[r2SCAN+rVV10] methylated amorphous SiO2 (a model of SiOCH), with 2.8 Si-CH3 and 1.4 OH per nm², carrying the product of O-H* + Ru(EtCp)2 → O-Ru(EtCp)* + EtCpH, H2 adsorbed, 1.45 nm² periodic slab model (remark: one patch of a glass that a learned potential made; the precursor's own reaction is doubtful; the slab may have a lower form): adsorption-induced dipole moment per cell, positive if its positive end points away from the surface = 0.15 e Å, shift in the adsorption energy due to zero-point vibrations = 0.15 eV, harmonic adsorption entropy at 250 °C and 1 bar = -120 J/(mol K)